compound & method & remark & total dielectric constant (electronic + ionic) \\
\hline
amorphous Hf64La36 oxynitride with 13% N & r2SCAN & a learned potential made the glass & 21.956 \\
amorphous Ge$_{0.36}$As$_{0.3}$Se$_{0.34}$ & r2SCAN & a learned potential made the glass & 18.491 \\
amorphous In$_{0.67}$Ga$_{0.33}$O$_x$ & r2SCAN & a learned potential made the glass & 14.874 \\
a-B2O3-SiO2 (molar ratio 46:54) & r2SCAN & a learned potential made the glass & 3.825 \\
amorphous silicon boron aluminum oxynitride (B/(Si+B+Al) = 0.29, Al/(Si+B+Al) = 0.15, N/(N+O) = 0.3) & r2SCAN & a learned potential made the glass & 5.102 \\
amorphous In$_{0.44}$Zn$_{0.37}$Si$_{0.19}$O$_{1.41}$ & r2SCAN & a learned potential made the glass & 12.910 \\
amorphous La$_{0.46}$Hf$_{0.37}$Zr$_{0.17}$O$_{1.77}$ & r2SCAN & a learned potential made the glass & 22.512 \\
amorphous Al35Ti35La30 oxide & r2SCAN & a learned potential made the glass & 18.170 \\